Calculated properties

formula  case  method  remark  ε(+1/-1) − E_VBM, 4H-SiC [eV]  thermodynamic charge-transition level ε(+1/-1) below the conduction-band minimum of 4H-SiC [eV]  defect level (+1/-1) above E_V of a-SiO₂ [eV]  (+1/-1) charge transition level below the CBM of amorphous SiO₂ [eV]
interstitial H near the interface of nitrided SiO2 on 4H-SiC(11-20)  1.5 Å into the 4H-SiC from interface 2, bonded to 1 N at charge +1, bonded to 2 Si at charge -1  hybrid DFT (HSE06)  one site in one model; its depth differs with its charge; this method missed its lab check  2.08  1.06  4.67  2.80